Formula	Space group	Case	Functional	Remark	Result	observed
trigonal Ga2AlN3(11-20) surface	P3m1, trigonal	6.3 Å film	PBE0@PBE	-	ionization energy 7.09 eV	-
orthorhombic WSSe	Imm2, orthorhombic	-	PBE+D3(BJ)	-	volume 18.7 Å³/atom	-
rhombohedral Cd4SSeTe2	R3m, rhombohedral	aluminum substitutional on cadmium (next to 3 Se and 1 Te), 1 in 16	r²SCAN	-	substitution energy 0.63 eV	-
orthorhombic InAl2P3(010) surface	Imm2, orthorhombic	11.9 Å film	PBEsol	-	ionization energy 5.54 eV	-
orthorhombic SnSeS	Imma, orthorhombic	-	PET-OMat-S (machine-learned potential)	-	volume 26.0 Å³/atom	-
hexagonal carborundum	P63mc, hexagonal	neutral antisite silicon on the carbon sublattice (site 1 of 2), under +3.6% of biaxial strain in the (0001) plane, 32-atom cell	PBE0	-	calculated widest gap near the Fermi level 2.456 eV; calculated gap between filled and empty levels 2.456 eV	undoped SiC (4H, P63mc): band gap = 3.26 eV (below 5 K)
monoclinic ScGaAl2SiO8	Cm, monoclinic	-	SevenNet-0 (machine-learned potential)	-	formation energy -2.72 eV/atom	-
half-Heusler NiMnSb	-	germanium substitutional on antimony, 12.5% Ge	LDA	-	density of states within about 0.4 eV of the Fermi level 0.302 states/eV per atom; spin polarisation near the Fermi level 72.32 %; net spin moment of the cell 31 μB; largest spin moment on one atom 3.905 μB	-
TiTaNbC3	I4mm	(110) surface, 8.9 Å film	MACE-MPA-0 (machine-learned potential)	-	surface energy 1.90 J/m2	-
monoclinic InGaAl4N6	Cm, monoclinic	-	PET-MAD-S 1.6 (machine-learned potential)	-	volume 11.4 Å³/atom	-
triiron aluminide	-	(110) surface slab, about 8 Å thick, with Ru for the outermost Fe	r²SCAN	doubtful	work function 4.71 eV	-
orthorhombic germanium(II) sulfide	Pnma, orthorhombic	two-dimensional structure, 4 layers	GLLB-SC	doubtful	mean electron effective mass 0.53 m_e	-